Ga2BaGe2 [#63], (110) facet, 12.2 Å thick layer
functional: HSEsol
remark: doubtful: it includes the strain energy of another functional's geometry
surface energy: 0.9 J/m²

Au6Mg [#123], neutral gold monovacancy (8-fold site), Mg-rich case, periodic cell with 28 atoms
functional: r2SCAN+SOC
remark: doubtful: it includes the strain energy of another functional's geometry
formation energy: 0.7 eV